Computed values

Rh growth on Rh(111) by thermal ALD, half-cycle A: RhCl3, half-cycle B: Zn(C2H5)2 (doses: 10 Pa for 2 s then 100 Pa for 10 s, with 5 s purges) was studied in a mean-field microkinetic model on rev-vdW-DF2 (worse than guessing on published processes) (remark: this model missed its lab check; saturation is unsure, as dense layers rebuild the surface; by-products leave only because the model's crowding weakens their binding; self-limited growth; growth may be false, as a reactant would probably just condense), where its net GPC (Rh, 200 °C) equals 15 atoms/nm².